First-principles data

Crystal & Case & Theory & Remark & Result \\
\hline
Si(110) (rest of the surface covered with H) & reaction SnH3* + H* → SnH2* + H2(g) (elimination from an adsorbed fragment; the group's H leaves with the other site's H) at two bonded surface atoms (Ge-SnH3 and Ge-H), simulation box cross-sectional area: 1.25 nm2 & RPBE//r²SCAN+rVV10 & not checked against measurements & activation barrier 1.35 eV \\
(0001) surface of β-Si$_{3}$N$_{4}$ terminated by NH$_{2}$ (6.0 nm⁻²) and NH (6.0 nm⁻²) & etch step (*N)2(*NH)SiCl + Cl2(g) → (*N)(*NH)SiCl2 + *NCl (Cl2 breaking the Si-N back bond (to *N)), simulation box with 1.50 nm² in-plane area & rev-vdW-DF2//r²SCAN+rVV10 & r2SCAN+rVV10 missed its lab check on barriers; a lower path may exist & activation barrier (from the adsorbed state) 3.64 eV; transition-state energy (relative to the separated reactants) 2.89 eV; reverse barrier (from an intermediate) 0.51 eV; overall barrier (largest rise from any state to a later one) 3.64 eV \\
a-Zr$_{2}$Al$_{2}$O$_{7}$ & reaction Al-O + H2 → Al-H + H-O of one molecule with one Al-O bond, one representative site: d(Al–O) = 1.73 Å, attacked Al neighbors 4 O, leaving O neighbors 2 Al + 1 Zr, ∠Al–O–X = 117°, 130° from this bond & r²SCAN+rVV10 & barely checked against measurements; a learned potential made the glass; other bonds change too; probably about 0.2 eV too low, to judge by coupled cluster on molecules; the search is unsure in glasses with a metal; includes the molecule's move from another atom, where it may react more easily; the attacked bond doesn't fully break & activation barrier (from the molecule's lowest state beside the bond) 0.97 eV \\
hydroxylated rutile SnO2(110), with 4.7 terminal OH and 4.7 bridging OH per nm² & reaction O-H* + Sn(NEtMe)4 → O-Sn(NEtMe)3* + HNEtMe (first ligand exchange), 1.29 nm² cell & HSE06-D3(BJ)//r²SCAN+rVV10 & r2SCAN+rVV10 missed its lab check on barriers; a barrierless path may exist; a lower path may exist; crowded by its periodic images; other bonds change too; sensitive to the slab's thickness & activation barrier (from the adsorbed state) 0.02 eV; transition-state energy (relative to the separated reactants) -1.12 eV; reverse barrier (from the adsorbed products) 0.85 eV \\
otherwise Cl-covered Ge(001)-2×1 & reaction I* + H* → HI(g) (recombinative desorption) at the two atoms of one dimer (Ge-I and Ge-H), 2.56 nm² cell & HSE06-D3(BJ)//r²SCAN+rVV10 & r2SCAN+rVV10 missed its lab check on barriers; the saddle covers only part of the step & activation barrier 1.52 eV; reverse barrier (from the adsorbed products) 0.21 eV; overall barrier (largest rise from any state to a later one, desorption included) 2.36 eV \\
otherwise H-terminated Ge(001)-(2×1) & reaction Si2H6(g) → SiH3* + SiH3* (dissociative adsorption; SiH3 goes to the Ge atom and SiH3 to the Ga atom) at the two atoms of one dimer (bare Ge and bare Ga), slab model with a 2.56 nm² lateral cell & RPBE//r²SCAN+rVV10 & r2SCAN+rVV10 missed its lab check on barriers & activation barrier (from the adsorbed state) 0.73 eV; transition-state energy (relative to the separated reactants) 0.89 eV; reverse barrier 1.57 eV; overall barrier (largest rise from any state to a later one) 0.89 eV \\
bare InAs(110) & etch step PF3(g) → F (on 1 In) + PF2 (on 1 As) (PF3 breaking its P-F bond), 1.57 nm² cell & rev-vdW-DF2//r²SCAN+rVV10 & not checked against measurements; the saddle may be that of another motion & activation barrier (from the adsorbed state) 0.56 eV; transition-state energy (relative to the separated reactants) 0.26 eV; reverse barrier 0.22 eV; overall barrier (largest rise from any state to a later one) 0.56 eV \\
bare a-HfO$_{2}$ slab & etch step *HfBr3 + HBr(g) → *HfBr3-Br + H (on 1 O), where Br is shared with Hf and Hf (HBr splitting its H-Br bond; once the site has reacted with 3 HBr), periodic surface cell, 1.19 nm² in area & r²SCAN+rVV10 & not checked against measurements; a higher saddle may lie on the way; a lower path may exist; a surface atom is also pulled from its site; one patch of a glass that a learned potential made; the saddle covers only a later part of the step; the saddle may be that of another motion & activation barrier (from the start of the path) 0.00 eV; transition-state energy (relative to the separated reactants) -0.67 eV; overall barrier (largest rise from any state to a later one) 0.00 eV \\
α-cristobalite SiO2(101) with 4.9 NH2 per nm² & etch step (*O)3Si(NH2) + HF(g) → (*O)3SiF + NH3(g) (HF replacing NH2, with a neighbouring group of the surface as the proton's relay), 1.63 nm² cell & RPBE//r²SCAN+rVV10 & r2SCAN+rVV10 missed its lab check on barriers; the surface is metastable, as it has a lower form & activation barrier (from the adsorbed state) 1.45 eV; transition-state energy (relative to the separated reactants) 1.02 eV; reverse barrier (from the adsorbed products) 1.92 eV \\
otherwise clean AlN(11-20) & reaction C2H5* + H* → C2H6(g) (recombinative desorption) at two bonded surface atoms (Al-C2H5 and N-H), 1.07 nm² cell & HSE06-D3(BJ)//r²SCAN+rVV10 & r2SCAN+rVV10 missed its lab check on barriers & activation barrier 1.61 eV \\
2×1-reconstructed clean Si(001) & reaction AsH2C(CH3)3(g) → AsHC(CH3)3* + H* (dissociative adsorption) at neighbouring atoms of two dimers in one row (bare Si and bare Si), slab model with a 2.36 nm² lateral cell & r²SCAN+rVV10 & this method missed its lab check on barriers; the path was followed in a higher electronic state & activation barrier (from the adsorbed state) 0.41 eV \\
otherwise adsorbate-free GaAs(110) surface & reaction AsH2C(CH3)3(g) + Cl* → AsHC(CH3)3* + HCl(g) (exchange with a surface group; the molecule's H atom bonds to the surface group's Cl atom, and the rest of the molecule stays on the surface) at a surface Ga atom, H on an adjacent As, 1.35 nm² surface cell & ωB97M-V//r²SCAN+rVV10 & not checked against measurements; no saddle was found & activation barrier (from the adsorbed state) 1.92 eV \\
a-ZnSnO$_{3}$ & reaction Sn-O + HF → Sn-F + H-O of one molecule with one Sn-O bond, for the bond with the lowest-energy transition state found & r²SCAN on r²SCAN+rVV10 geometries & barely checked against measurements; a learned potential made the glass; probably about 0.2 eV too low, to judge by coupled cluster on molecules; the search is unsure in glasses with a metal; the molecule may have easier ways to react; the attacked bond doesn't fully break & activation barrier (from the molecule's lowest state beside the bond) 0.25 eV \\
otherwise clean InN(10-10) & reaction GaCl2* → GaCl* + Cl* (decomposition of an adsorbed fragment; the group's Cl moves to a surface In atom that is three or more bonds from its site, and its Ga atom bonds to a surface N atom that is two bonds from its site) at two bonded surface atoms (In-H and N-GaCl2), 1.61 nm² cell & rev-vdW-DF2//r²SCAN+rVV10 & r2SCAN+rVV10 missed its lab check on barriers; the surface rearranged as it relaxed & activation barrier (from the start of the path) 0.22 eV; reverse barrier 0.20 eV \\
(110) CuCl & ligand transfer Cl* + Al(CH3)3 → CH3* + AlCl(CH3)2, which hands CH3 to a top Cu atom (originally bonded to 3 Cl), periodic surface cell, 1.60 nm² in area & rev-vdW-DF2//r²SCAN+rVV10 & r2SCAN+rVV10 missed its lab check on barriers; no saddle was found; the product has a lower form; the whole slab distorted, so it may not be the real surface & activation barrier (from the adsorbed state) 1.06 eV \\
clean α-Al$_{2}$O$_{3}$(0001) surface & etch step SF6(g) → 3 F (each on 1 Al) + SF3 (near the surface, with no covalent bond to it), where the SF3 is held as a cation (SF6 breaking its S-F bond), periodic surface cell, 1.37 nm² in area & RPBE//r²SCAN+rVV10 & not checked against measurements; a spin crossing wasn't calculated; the saddle may be that of another motion & activation barrier (from the adsorbed state) 0.18 eV; transition-state energy (relative to the separated reactants) 0.35 eV; reverse barrier 3.14 eV; overall barrier (largest rise from any state to a later one) 0.35 eV \\